compound  system  theory  remark  result
hydroxylated α-cristobalite SiO$_{2}$(101) (single silanols, 4.9 OH/nm²)  band of the O-H stretch of OH bonded to Hf (the highest in wavenumber of 3 such; one mode per cell) at the reacting site before the step Hf-O-H* + SiCl4 → Hf-O-SiCl3* + HCl (earlier: HfCl4 binds at O-H and loses Cl as HCl, then H2O replaces the grafted group's Cl with OH, releasing HCl (three times)), A$_{cell}$ = 1.6 nm²  rev-vdW-DF2  -  mean internuclear distance r of the bonds taking part in the stretch 0.964 Å
bare Si(001)-2×1  band of the antisymmetric Si-C stretch of C bonded to four Si (mixed with the motion of the slab's own bonds; twist of SiH2 bonded to C and Si; one mode per cell) at the reacting site after the step Si2H6(g) → Si2H5* + H* (at the two atoms of one dimer (bare Si and bare C)), A$_{cell}$ = 2.4 nm²  r2SCAN+rVV10  the product may have lower forms  mean internuclear distance r of the bonds taking part in the stretch 1.950 Å; Cartesian harmonic force constant k coupling the two atoms along their bond 7.8 eV/Å²